Calculated properties

ZrTeSe4 in C2/m, no. 12 was studied in PET-MAD-S 1.6+D3(BJ) (machine-learned potential), where its lowest optical-branch frequency at the BZ center (negative for an imaginary mode) equals 53.96 cm^-1.